Computed values

wz-AlN with Ge and compensating vacancies on 18.8% and 6.25% of the cation lattice sites, respectively, stress-free, one quasi-random Al36Ge9N48 cell by PBEsol => longitudinal acoustic velocity along c (open circuit) 9.45 km/s
wurtzite AlN with Ga on 8.33% of the cation sites and Lu on 8.33% of the cation sites, stress-free, one quasi-random Al40Ga4Lu4N48 cell by PBEsol => longitudinal acoustic velocity along c (open circuit) 8.89 km/s
wurtzite ZnO with Ca on 16.7% of the cation sites, stress-free, one quasi-random Zn40Ca8O48 cell by PBEsol (remark: not checked against measurements) => longitudinal acoustic velocity along c (open circuit) 5.96 km/s
Zn and Si co-doped wurtzite Al0.67Sc0.33N (4.17% and 4.17% of cation sites, respectively), stress-free, one quasi-random Al28Sc16Si2Zn2N48 cell by LDA => longitudinal acoustic velocity along c (open circuit) 8.36 km/s
wz-ZnO with Si and compensating vacancies on 4.17% and 4.17% of the cation lattice sites, respectively, stress-free, one quasi-random Zn44Si2O48 cell by r²SCAN+rVV10 (remark: not checked against measurements) => longitudinal acoustic velocity along c (open circuit) 6.24 km/s
Mg and Zr co-doped wurtzite AlN (12.5% and 12.5% of cation sites, respectively), stress-free, one quasi-random Al36Mg6Zr6N48 cell by r²SCAN => longitudinal acoustic velocity along c (open circuit) 9.12 km/s
wurtzite GaN with 41.7% Lu on the cation sublattice, stress-free, one quasi-random Ga28Lu20N48 cell by r²SCAN+rVV10 (remark: not checked against measurements) => longitudinal acoustic velocity along c (open circuit) 5.34 km/s
wurtzite AlN with 16.7% La on the cation sublattice, (0001) film at 0% biaxial strain, one quasi-random Al40La8N48 cell by LDA (remark: not checked against measurements) => longitudinal acoustic velocity along c (open circuit) 8.58 km/s
wurtzite Al0.67Sc0.33N with 12.5% In on the cation sublattice, stress-free, one quasi-random Al26Sc16In6N48 cell by LDA => longitudinal acoustic velocity along c (open circuit) 7.79 km/s
wurtzite AlN with 16.7% Sc on the cation sublattice, (0001) film at -1% biaxial strain, one quasi-random Al40Sc8N48 cell by PBEsol (remark: not checked against measurements) => longitudinal acoustic velocity along c (open circuit) 9.76 km/s
wurtzite AlN with Sc on 25% of the cation sites, (0001) film at -1% biaxial strain, one quasi-random Al36Sc12N48 cell by r²SCAN+rVV10 (remark: not checked against measurements) => longitudinal acoustic velocity along c (open circuit) 9.58 km/s
wurtzite Al0.67Sc0.33N with 8.33% Ga on the cation sublattice, (0001) film at -3% biaxial strain, one quasi-random Al28Sc16Ga4N48 cell by LDA (remark: not checked against measurements) => longitudinal acoustic velocity along c (open circuit) 8.97 km/s
wurtzite AlN with Ti on 2.08% of the cation sites and C on 2.08% of the anion sites, stress-free, one quasi-random Al47TiCN47 cell by HSE06 => longitudinal acoustic velocity along c (open circuit) 11.00 km/s
Mg and Mo co-doped wurtzite GaN (6.25% and 2.08% of cation sites, respectively), stress-free, one quasi-random Ga44Mg3MoN48 cell by PBEsol (remark: not checked against measurements) => longitudinal acoustic velocity along c (open circuit) 7.71 km/s
wurtzite ZnO with Sn on 4.17% of the cation sites and compensating vacancies on 4.17% of the cation sites, stress-free, one quasi-random Zn44Sn2O48 cell by PBEsol (remark: not checked against measurements; the gap is narrow, which makes responses unsure) => longitudinal acoustic velocity along c (open circuit) 5.75 km/s
Mg and Ti co-doped wurtzite AlN (8.33% and 8.33% of cation sites, respectively), (0001) film at +3% biaxial strain, one quasi-random Al40Mg4Ti4N48 cell by r²SCAN (remark: not checked against measurements) => longitudinal acoustic velocity along c (open circuit) 9.46 km/s